| Compound | Space group | Theory | Reuss bulk modulus at 300 K by a learned potential [GPa] |
|---|---|---|---|
| La2Ru3Si5 | Ibam | a learned potential, Reuss's bound at 300 K, on a structure that the potential relaxed and DFT didn't | 150.1 |